DFT results

With r2SCAN+D4, we obtain for TaWTe4 (space group Pmn21) a net magnetic moment μ of 0.00 μB per atom. Calculations on YMg₂Si₂ (yttrium magnesium silicide) (space group P3̄m1) with r²SCAN yield a net magnetic moment μ of 0.00 μB per atom. Calculations on CTGS (catangasite) with r²SCAN yield a net magnetic moment μ of 0.00 μB per atom. Calculations on BaSm2FeS5 (space group I4/mcm) with r²SCAN (remark: 4f moments left out; the magnetic order is undecided) yield a net magnetic moment μ of 0.44 μB per atom. Calculations on Nb₃BeC (niobium beryllium carbide) (space group Cmcm) with r²SCAN yield a net magnetic moment μ of 0.00 μB per atom. Calculations on BeSnAsP (space group Cc) with r2SCAN+rVV10 yield a net magnetic moment μ of 0.00 μB per atom. Calculations on MnCo4Ge6 (space group P-3m1) with r²SCAN yield a net magnetic moment μ of 0.00 μB per atom. With r2SCAN+rVV10, we obtain for Tb3MgIn2 (space group P-3m1) (remark: 4f moments left out) a net magnetic moment μ of 0.00 μB per atom. With r²SCAN, we obtain for intermetallic Ti₄TcMn (space group Pmmn) a net magnetic moment μ of 0.00 μB per atom. Calculations on Zr₂CoGe₂ (zirconium cobalt germanide) (space group C2/m) with r²SCAN yield a net magnetic moment μ of 0.00 μB per atom. Calculations on Cu₃AuAl₄Te₈ (copper gold aluminum telluride) (space group P1) with r2SCAN+rVV10 yield a net magnetic moment μ of 0.00 μB per atom. Calculations on LaAgOSe (space group P4/nmm) with r2SCAN+rVV10 yield a net magnetic moment μ of 0.00 μB per atom.